- NH3 adsorbed on Ir(211) precovered with 1.6 acac per nm², 1.82 nm² cell, acac: acetylacetonate: RPBE//rev-vdW-DF2 (remark: the same calculation in rev-vdW-DF2 missed its lab check on clean surfaces; the layer rearranges into a lower form than its reference; the search may have missed a lower arrangement of the layer) adsorption energy (negative if bound) -0.86 eV
- SiH3(NMe2) adsorbed on GaAs(100)-(2×2), ending in As dimers with one H each, undissociated, 0.78 molecules/nm²: RPBE-D3//r²SCAN+rVV10 (remark: not checked against measurements) adsorption energy (negative if bound) -0.46 eV
- MoI4 on B-precovered Mo(110) (23.2 B/nm²), cell cross-section 1.12 nm^2: rev-vdW-DF2 (remark: this method missed its lab check on clean surfaces) adsorption energy (negative if bound) -4.29 eV
- H2O* on hfac-precovered Ru(0001) (1.3 hfac/nm²), 1.59 nm² cell, hfac: hexafluoroacetylacetonate: RPBE//rev-vdW-DF2 (remark: the same calculation in rev-vdW-DF2 missed its lab check on clean surfaces) adsorption energy (negative if bound) -0.56 eV
- acetic acid adsorbed on hydroxylated α-Al2O3(0001), with 5.1 terminal OH and 5.1 bridging OH per nm², undissociated, 0.73 molecules/nm²: rev-vdW-DF2//r²SCAN+rVV10 (remark: not checked against measurements; a bond of the surface opens) adsorption energy (negative if bound) -1.35 eV
- SiH(NMe2)3 adsorbed on hydroxylated β-Ga2O3(010), with 5.8 terminal OH and 5.8 bridging OH per nm², undissociated, 0.73 molecules/nm²: HSE06-D3//r²SCAN+rVV10 (remark: not checked against measurements) adsorption energy (negative if bound) -0.97 eV
- atomic F on Si-terminated Mo3Si(110) with 17.7 F per nm² preadsorbed, cell cross-section 1.35 nm^2: rev-vdW-DF2 (remark: this method missed its lab check on clean surfaces; the surface itself rearranges; the layer rearranges into a higher form than its reference, and a lower one may exist) adsorption energy (negative if bound) -3.80 eV, change in adsorption energy from the clean surface (positive if weaker) 1.30 eV
- Al(dmap)I2 adsorbed on Al/Cu-terminated θ-CuAl2(101), dmap: 1-dimethylamino-2-propoxide: optB88-vdW//rev-vdW-DF2 (remark: the same calculation in rev-vdW-DF2 missed its lab check; some starts fell apart, so it may be short-lived) adsorption energy (negative if bound) -1.61 eV, formation energy (against Al(s), CH4(g), H2O(g), NH3(g), HI(g) and H2(g)) -1.16 eV
- Al(CH3CH(CH2)CH3)2(CH2CHCH2) adsorbed on Al-terminated NiAl(100): RPBE//rev-vdW-DF2 (remark: the same calculation in rev-vdW-DF2 missed its lab check) adsorption energy (negative if bound) -1.13 eV, formation energy (against Al(s), CH4(g) and H2(g)) 9.01 eV
- C2H4 on hydroxylated m-HfO2 (-111) with 2.3 on-top OH, 2.3 bridging OH and 2.3 co-adsorbed H2O molecules per nm², undissociated, 0.76 molecules/nm²: rev-vdW-DF2//r²SCAN+rVV10 (remark: not checked against measurements) adsorption energy (negative if bound) -0.34 eV
- OH/β-Si3N4(10-10) adsorption system with site densities of 4.5 per nm² for NH2 and 4.5 per nm² for NH, undissociated, 0.76 molecules/nm²: rev-vdW-DF2//r²SCAN+rVV10 (remark: not checked against measurements; at best metastable, as a reacted form is lower in r2SCAN+rVV10; a bond of the surface opens) adsorption energy (negative if bound) -1.44 eV
- F adatom on Si-terminated tetragonal WSi2(112) at an F precoverage of 14.5 nm⁻², cell cross-section 1.24 nm^2: r²SCAN+rVV10//rev-vdW-DF2 (remark: the same calculation in rev-vdW-DF2 missed its lab check on clean surfaces; the surface itself rearranges; the layer rearranges into a lower form than its reference; may include a further rebuilding of the surface) adsorption energy (negative if bound) -4.33 eV, change in adsorption energy from the clean surface (positive if weaker) 1.28 eV
- SiF4 adsorbed on fluorinated bixbyite Y2O3(111) with 3.1 bridging F per nm², undissociated, 0.52 molecules/nm²: RPBE-D3//r²SCAN+rVV10 (remark: not checked against measurements) adsorption energy (negative if bound) -1.33 eV
- CO2 on O-precovered Rh(211) (7.5 O/nm²), cell cross-section 1.07 nm^2: r²SCAN+rVV10//rev-vdW-DF2 (remark: the same calculation in rev-vdW-DF2 missed its lab check on clean surfaces; the slab's lower magnetic state isn't used) adsorption energy (negative if bound) -0.41 eV
- NiCp(NO) adsorbed on Si-terminated NiSi2(111) precovered with 7.8 H per nm², cell cross-section 1.15 nm^2: r²SCAN+rVV10//rev-vdW-DF2 (remark: the same calculation in rev-vdW-DF2 missed its lab check on clean surfaces; the layer rearranges into a higher form than its reference, and a lower one may exist) adsorption energy (negative if bound) -0.69 eV, change in adsorption energy from the clean surface (positive if weaker) 1.15 eV
- dicobalt hexacarbonyl tert-butylacetylene adsorbed on Si(100)-(2×1), with one NH2 and one H on each dimer, and every NH2 on the same side of the row, undissociated, 0.42 molecules/nm²: r²SCAN+rVV10 (remark: not checked against measurements) adsorption energy (negative if bound) -0.73 eV
- MoF6 on unpassivated, bare Al(111), undissociated, 0.91 molecules/nm²: r²SCAN+rVV10 (remark: this method missed its lab check; at best metastable, as a reacted form is lower in r2SCAN+rVV10) adsorption energy (negative if bound) -3.64 eV
- CH3 adsorbed on Ni-terminated δ-Ni2Si(100) (axes b < a < c) precovered with 22.9 Ni per nm², cell cross-section 1.05 nm^2: rev-vdW-DF2 (remark: this method missed its lab check on clean surfaces) adsorption energy (negative if bound) -2.40 eV, change in adsorption energy from the clean surface (positive if weaker) -0.22 eV
- Co(iPr-dad)2 adsorbed on Si-terminated CoSi2(111) precovered with 0.7 iPr-dad per nm², 1.49 nm² cell, iPr-dad: 1,4-diisopropyl-1,4-diazabutadiene: rev-vdW-DF2 (remark: this method missed its lab check on clean surfaces) adsorption energy (negative if bound) -1.27 eV, change in adsorption energy from the clean surface (positive if weaker) 0.23 eV
- SiH2I2 adsorbed on the Si-terminated (10-12) face of TaSi2 after preadsorption of 7.9 CH3O species per nm², cell cross-section 1.53 nm^2: optB88-vdW//rev-vdW-DF2 (remark: the same calculation in rev-vdW-DF2 missed its lab check on clean surfaces; the surface itself rearranges; the layer rearranges into a lower form than its reference; an adsorbed state may be short-lived; it may split as it lands; the layer has a lower arrangement that the search missed; the search may have missed a lower arrangement of the layer; may include a further rebuilding of the surface) adsorption energy (negative if bound) -0.55 eV
- C₅H₅N on bare Cu(110), undissociated, 0.93 molecules/nm²: rev-vdW-DF2 (remark: the same calculation in r2SCAN+rVV10 missed its lab check) adsorption energy (negative if bound) -1.00 eV
- MoCl5 adsorption on clean P4_2/mnm TiO2(110), undissociated, 0.87 molecules/nm²: HSE06-D3//r²SCAN+rVV10 (remark: not checked against measurements; depends on the slab's thickness; at best metastable, as a reacted form is lower in r2SCAN+rVV10) adsorption energy (negative if bound) -1.29 eV
- Al(CH3)F2 adsorbed on Al/Ru-terminated RuAl(110): r²SCAN+rVV10//rev-vdW-DF2 (remark: the same calculation in rev-vdW-DF2 missed its lab check; the slab's lower magnetic state isn't used) adsorption energy (negative if bound) -2.01 eV, formation energy (against Al(s), CH4(g), HF(g) and H2(g)) -4.03 eV
- hexafluorobutadiene adsorbed on GaN(0001), with OH on three in four of the top Ga atoms and H2O on the rest, undissociated, 0.95 molecules/nm²: HSE06-D3//r²SCAN+rVV10 (remark: not checked against measurements; the slab has an unscreened polarization field; the surface is metastable, as it has a lower form; at best metastable, as a reacted form is lower in r2SCAN+rVV10) adsorption energy (negative if bound) -0.35 eV